First-principles data

optB88-vdW//rev-vdW-DF2 gives the dissociation of adsorbed CH$_{2}$CO into adsorbed CHCO and H on Ru(10$\bar{1}$1) (remark: the same calculation in rev-vdW-DF2 missed its lab check) an activation energy (E$_{a}$) relative to the adsorbed reactant state of 0.63 eV and a transition-state energy referenced to the vapour-phase reactant of -1.86 eV.
RPBE//rev-vdW-DF2 gives SiN_ads → N_ads + Si_ads on the (321) surface of molybdenum (remark: the barrier may be too low, as DFT didn't follow the whole path) an activation energy (E$_{a}$) relative to the adsorbed reactant state of 0.32 eV.